Calculated properties

LaBiAl2O6 (I-42m) / GGA-PBE (remark: doubtful: the cell and its end members may not have kept one structure) / energy relative to the composition-weighted average of LaAlO₃ and BiAlO₃ in their I4/mcm forms -2.475 meV/atom